DFT results

At the B3LYP-D4/C-PCM with no outer waters level, [CdF(OH)(H<sub>2</sub>O)<sub>3</sub>] in water (distorted trigonal bipyramidal, singlet) (remark: a structure keeps a stray imaginary mode) shows a maximum harmonic vibrational wavenumber of 3838 1/cm. At the transition-state theory on r2SCAN+rVV10 level, the etch step (*O)2Si(OH)2 + H2O(g) → (*O)Si(OH)3 + *OH (H2O breaking the Si-O back bond, with a neighbouring group of the surface as the proton's relay; once the site has reacted with 1 H2O) on amorphous SiO<sub>2</sub> with a surface OH density of 4.1 nm⁻² (Si site, reactant r(Si-O) = 1.62, 1.63, 1.63, 1.64 Å, rupture of the 1.64 Å bond, A<sub>cell</sub> = 1.45 nm²) (remark: this method missed its lab check on barriers; one patch of a glass that a learned potential made; one site of one small amorphous model; the surface is metastable, as it has a lower form) shows a log base 10 of the number of barrier crossings per second per open site from the gas at 250 °C and 1 Torr of -11.7, a log base 10 of the number of barrier crossings per second per open site from the gas at 600 °C and 1 Torr of -5.9, a log10 of the rate constant in s⁻¹ for reaction from the adsorbed state at 25 °C of -23.9, a log10 of the rate constant in s⁻¹ for reaction from the adsorbed state at 250 °C of -7.9 and a log10 of the rate constant in s⁻¹ for reaction from the adsorbed state at 600 °C of 0.5. According to transition-state theory on ωB97M-V//r2SCAN+rVV10 with a CCSD(T) cluster correction, the etch step (*Si)SiCl3 + HF(g) → *SiH + SiCl3F(g) (HF breaking the last Si-Si back bond) on Si(111) with one H bonded to every outermost Si atom (1.15 nm² slab cell) (remark: r2SCAN+rVV10 missed its lab check on barriers) has a log10 of the rate in s⁻¹ at which a free site reacts over the barrier with the gas at 1 Torr, 25 °C of -30.0, a log10 of the rate in s⁻¹ at which a free site reacts over the barrier with the gas at 1 Torr, 250 °C of -15.9, a log10 of the rate in s⁻¹ at which a free site reacts over the barrier with the gas at 1 Torr, 600 °C of -8.3 and a log10 of the rate constant (s⁻¹) from the adsorbed state at 25 °C of -23.4. According to r2SCAN meta-GGA, an O atom (bonded to 2 Ga and 1 Zn; 3.80 Å from the defect) at an O vacancy (charge +2; the missing O was bonded to 1 In, 1 Ga and 1 Zn; nearest metals Ga at 2.3 Å, Zn at 2.4 Å, In at 2.5 Å, Ga at 2.7 Å and Zn at 3.2 Å) in amorphous In-Ga-Zn-O (In:Ga:Zn = 1:3:6) (remark: such values missed their lab check; a learned potential made the glass) has a nuclear quadrupole coupling constant C_Q of ¹⁷O of 6.10 MHz and an electric-field-gradient (EFG) asymmetry η of 0.53. At the LAK on r2SCAN geometries level, heavily doped Ge (Fd-3m) with In substituting for 1.85% of the host atoms (8.1×10²⁰ cm⁻³) (regularly spaced neutral dopants, constrained to the pristine r2SCAN cell, no SO coupling, CBM assigned to the L point) (remark: not checked against measurements) shows a free-hole-to-acceptor ratio p/N<sub>A</sub> of 1. At the rev-vdW-DF2 level, atomic Cu adsorbed on Al-terminated θ-CuAl2(001) precovered with 15.7 Al per nm² (1.46 nm² cell) (remark: the surface itself rearranges; an adsorbed state may be short-lived) shows a net atoms-in-molecules (AIM) charge of the adsorbate of -1.47 e, an adsorption-induced work function change of 0.02 eV and a maximum harmonic vibrational wavenumber of the adsorbate of 162 1/cm. At the PBEsol on HSE06 geometries level, C on O's site next to interstitial H in monoclinic HfO2 in P21/c (charge 0, spin 1/2, on the O site with 3 Hf at a mean 2.08 Å, about C1 symmetry) (remark: this charge is never the stable one) shows a total carbon spin population of 0.63 electrons, a total hydrogen spin population of 0.06 electrons, a total hafnium spin population of 0.09 electrons and a total oxygen spin population of 0.22 electrons. According to PBEsol on HSE06 geometries, a Si dangling bond (backed by three O) with added F (charge 0; 3.9 Å into the amorphous SiO2 from the interface; nearest its centre are Si at 0.8 Å, F at 0.8 Å and O at 2.0 Å) in a stack of atomistic model 3 of SiO<sub>2</sub> on the (001) surface of silicon (remark: atoms' shifts narrowly missed their lab check; one small model of the interface) has a Si 2p ΔBE due to the defect (initial state, single atom, r = 0.8 Å from the defect centre) of 0.63 eV, a defect-induced O 1s BE shift without final-state effects (mean of 3 atoms 2.0 Å from the defect center) of 0.14 eV, a Si 2p ΔBE due to the defect (initial state, single atom, r = 3.2 Å from the defect centre) of 0.05 eV, an O 1s ΔBE due to the defect (initial state, single atom, r = 3.2 Å from the defect centre) of -0.01 eV, a defect-induced Si 2p BE shift without final-state effects (mean of 2 atoms 3.5 Å from the defect center) of 0.06 eV and an O 1s ΔBE due to the defect (initial state, single atom, r = 3.7 Å from the defect centre) of -0.06 eV. According to HSE06 on r2SCAN geometries, a Ga atom (bonded to 4 O; 3.86 Å from the defect) at interstitial H (charge -1; as a hydroxyl; nearest metals Zn at 2.6 Å, Ga at 2.6 Å, In at 2.8 Å, Ga at 2.9 Å and Zn at 3.3 Å) in amorphous In-Ga-Zn-O (In:Ga:Zn = 3:2:1) (remark: such values missed their lab check; a learned potential made the glass; metals trap two of the electrons, and in HSE06 such forms are almost never as stable as charge +1; includes a lasting rearrangement of the glass) has a ⁷¹Ga quadrupolar coupling constant C_Q of 14.6 MHz. According to r2SCAN meta-GGA, Pd<sub>Si</sub> in TiSi<sub>2</sub> in Fddd (a < b < c axis setting) (remark: not checked against measurements) has a relative formation energy of Pd (most stable site = 0) under extreme Ti-rich conditions, at which a native defect forms at no energy cost of 0.00 eV, a relative formation energy of Pd (most stable site = 0) under extreme Si-rich conditions, at which a native defect forms at no energy cost of 4.20 eV and a ΔE<sub>f</sub> relative to the most stable Pd site (midpoint chemical potentials) of 1.46 eV. At the TASK on r2SCAN geometries level, SiGe (F-43m) with P on 6.25% of the Si sites (1.5×10²¹ cm⁻³) (ordered alloy, periodic array of neutral dopants, at the undoped r2SCAN lattice, no spin-orbit coupling) (remark: not checked against measurements) shows a L-valley offset from the conduction band edge in the undoped material of 0.541 eV. At the rev-vdW-DF2 level, adsorbed TaCl<sub>3</sub> on ε-TaN(10-11) (N termination) (remark: this method missed its lab check) shows an adsorbate binding energy (negative = attractive) of -5.68 eV and a formation energy, ΔE<sub>form</sub>, using solid Ta, HCl gas and H<sub>2</sub> gas as references of -5.59 eV.